Simulation summary

bare bixbyite In2O3(111), reaction In(OiPr)3* + 3 H* (on O) → In vacancy holding 3 H + In(OiPr)3(g) at a top In atom (originally bonded to 5 O), 1.78 nm² cell / RPBE//r²SCAN+rVV10 (remark: not checked against measurements; a state may be metastable) / desorption energy of the etch product: 1.20 eV
F-terminated wurtzite ZnO(10-10) with 11.9 F/nm², reaction Zn* + 2 F* → Zn vacancy + ZnF2(g) at a top Zn atom (originally bonded to 4 F and 1 O), A = 1.34 nm² per surface cell / RPBE//r²SCAN+rVV10 (remark: not checked against measurements; the surface is metastable, as it has a lower form) / desorption energy of the etch product: 1.41 eV